DFT results

With HSE06, we obtain for the (010) surface of In4GaAs3Sb2 in Cm (4.4 Å film) a theoretical energy band gap of 1.90 eV.

With PBEsol, we obtain for the (10-10) face of Ni-Cu compound Ni<sub>7</sub>Cu<sub>2</sub> in P-62m, No. 189 (17.6 Å film) a theoretical energy band gap of 0.00 eV.

With PBEsol, we obtain for Ni<sub>4</sub>Te<sub>3</sub>SO<sub>4</sub> in I4mm, No. 107 a theoretical energy band gap of 0.00 eV.

With HSE12s+SOC, we obtain for the (110) surface of TiTaW2 in F-43m (11.2 Å film) a theoretical energy band gap of 0.00 eV.

With HSE06, we obtain for the (0 1 0) face of Ba<sub>3</sub>Al<sub>2</sub>GeSi in Imm2, No. 44 (12.5 Å film) a theoretical energy band gap of 0.00 eV.

With HSEsol, we obtain for Co3PtNi3 in P63/m a theoretical energy band gap of 0.00 eV.

With r2SCAN+SOC, we obtain for Cs<sub>2</sub>BaSn<sub>2</sub>S<sub>4</sub> (cesium barium tin sulfide) in C2/m, No. 12 a theoretical energy band gap of 1.09 eV.

With MS1, we obtain for the (1 0 0) face of GaAl<sub>2</sub>PSb<sub>2</sub> in Imm2, No. 44 (6.3 Å film) a theoretical energy band gap of 0.47 eV.

Calculations on TiTaWAl in P4mm with HSE06 yield a theoretical energy band gap of 0.00 eV.

Calculations on MnCr<sub>2</sub>TaO<sub>8</sub> (manganese chromium tantalum oxide) in Cmmm, No. 65 with HSE06 (remark: not the ground state; doubtful) yield a theoretical energy band gap of 0.35 eV.

With HSE06, we obtain for the (1 0 1) face of TlAlPo<sub>2</sub> in I4/mcm, No. 140 (10.7 Å film) a theoretical energy band gap of 1.22 eV.

With vdW-DF2, we obtain for a film, in (001) orientation, of Ca-Mg-In compound Ca<sub>3</sub>Mg<sub>2</sub>In<sub>2</sub> (about 10 Å thick (on the ordered crystal's own axes), with Sr for the outermost Ca) a theoretical energy band gap of 0.00 eV.

With HSE06, we obtain for the (1 0 0) face of Sc<sub>4</sub>GeS<sub>3</sub> in I4/mmm, No. 139 (5.2 Å film) a theoretical energy band gap of 0.00 eV.

With rVV10, we obtain for a free-standing 2D crystal of HfSn<sub>2</sub>S<sub>3</sub>Se<sub>3</sub> in R3, No. 146 (2 layers) a theoretical energy band gap of 0.19 eV.

With TASK, we obtain for HfTiTe4 in P2/m a theoretical energy band gap of 0.00 eV.

With mBEEF, we obtain for the (0001) surface of MgCu2Zn4 in R-3m (12.4 Å film) a theoretical energy band gap of 0.00 eV.

With optB86b-vdW, we obtain for the (010) surface of MgCdZnTe3 in Imm2 (11.2 Å film) a theoretical energy band gap of 1.62 eV.

When Ca3V2O8 (R3c) is measured, the optical gap is 3.5 eV (fundamental absorption boundary, optical absorption). Calculations on Ca3V2O8 in C2/m with HSE06 yield a theoretical energy band gap of 5.06 eV.

With HSE06, we obtain for the (1 0 0) face of Be<sub>2</sub>Zn<sub>3</sub>SSe<sub>4</sub> in I-4m2, No. 119 (7.6 Å film) a theoretical energy band gap of 3.18 eV.

With HSE12+SOC, we obtain for the (001) surface of SrCa2Te3 in Immm (20.4 Å film) a theoretical energy band gap of 2.19 eV.

Calculations on the (1 0 0) face of V-Au compound VAu<sub>3</sub> in P4/nmm, No. 129 (9.3 Å film) with r2SCAN yield a theoretical energy band gap of 0.00 eV.

With LDA, we obtain for the (0 0 1) face of Zr-Ag-Al compound ZrAgAl in Cmcm, No. 63 (10.8 Å film) a theoretical energy band gap of 0.00 eV.

In experiments on bulk SrFe2P2 (I4/mmm), the band gap is 0 eV (a metal, no gap). With HSE06, we obtain for the (1 0 1) face of SrFe<sub>2</sub>P<sub>2</sub> (strontium iron phosphide) in I4/mmm, No. 139 (3.6 Å film) a theoretical energy band gap of 0.00 eV.

With HSE06, we obtain for CsRbO2Cl in Cm a theoretical energy band gap of 0.00 eV.